Simulation summary

Formula & Space group & Functional & Result \\
\hline
rhombohedral Sr3BaTe2Se2 & R-3m & HSE06 & calculated minimum direct band gap 2.52 eV \\
cubic Th4Ge3 & I-43d & r2SCAN & ΔE_f -0.76 eV/atom \\